[AMSET in r2SCAN with spin-orbit coupling] tetragonal bismuth(III) oxybromide, temperature: 300, carriers: electrons, doping: 19: mobility of electrons at 300 K by AMSET = 28 cm²/(V s), Seebeck coefficient with 10¹⁹ electrons per cm³ at 300 K by AMSET = -201 μV/K, peak power factor with electrons at 300 K by AMSET = 5.9 μW/(cm K²)